Computed values

1. a single W adatom on Cu(111) with Ti in a quarter of its top layer: transition-state theory on PBEsol with r2SCAN+rVV10's prefactor (remark: not checked against measurements; the adatom is metastable, as it's lower once it enters or rearranges the surface; the added element's arrangement is assumed) k_hop per path along the easiest direction (T = 25 °C) 3.4e+10 s⁻¹
2. Cl adatom on Pd(111): transition-state theory on RPBE with PBEsol's prefactor (remark: the same calculation in r2SCAN+rVV10 missed its lab check on barriers; the slab's magnetism may be an artefact) k_hop per path along the easiest direction (T = 25 °C) 2e+10 s⁻¹, k_hop per path along the easiest direction (T = 100 °C) 5.6e+10 s⁻¹